Simulation summary

According to DFT-r2SCAN, a Cd substitutional on Al in ZrCu₄Al [F4̄3m] (Cd doping level: 12.5%) has a unit-cell parameter a of 6.924 Å, an average distance from the dopant site to its 16 nearest neighbors of 2.924 Å and a relative variation of the volume per atom of 0.465 %.

According to DFT-r2SCAN, Sr₂MgGa₃Sn₄ [P4̄m2] has a unit-cell parameter a of 4.979 Å and a c lattice constant of 10.81 Å.